DFT results

rVV10 run on MoTiSe4 [Cm], neutral Mo-on-Ti antisite (Mo(Ti)), supercell size: 36 atoms, reference: pure elements finished: ΔE_f = 0.86 eV
MS-PBEl run on SnPd5Se2, neutral Se-on-Sn antisite (Se(Sn)) in a sheet, supercell size: 32 atoms, reference: pure elements (remark: doubtful: it includes the strain energy of another functional's geometry) finished: ΔE_f = 2.75 eV
r2SCAN+rVV10 run on Ni4TiZr2Sb4 [I-42m], neutral Ti-on-Zr antisite (Ti(Zr)), supercell size: 33 atoms, reference: pure elements (remark: doubtful: it includes the strain energy of another functional's geometry) finished: ΔE_f = 0.45 eV
MACE-MPA-0 (machine-learned potential) run on Cd5ZnS4Se2 [Cm], neutral Cd vacancy (site 4 of 5), 24-atom cell, from the pure elements finished: ΔE_f = 2.82 eV
mBEEF run on AgCa2TeO6 [P1], neutral Te-on-Ca antisite (Te(Ca)) (site 1 of 2), supercell size: 30 atoms, reference: pure elements (remark: doubtful: it includes the strain energy of another functional's geometry) finished: ΔE_f = 4.54 eV
PBEsol run on Mg3VRh4 [P4/mmm], neutral Mg vacancy (8-fold site), 32-atom cell, from the pure elements finished: ΔE_f = 3.40 eV
r2SCAN run on Ti3GeO8 [P2], neutral native O interstitial (O(i)), supercell size: 24 atoms, reference: pure elements finished: ΔE_f = 2.36 eV
PBEsol run on Ba2GaNbO6 [P4/mmm], neutral Nb vacancy, 40-atom cell, from the pure elements finished: ΔE_f = 15.34 eV